Simulation summary

formula; symmetry; method; volume [A^3/atom]
LiB₁₃C₂; Imma, no. 74; rev-vdW-DF2; 7.7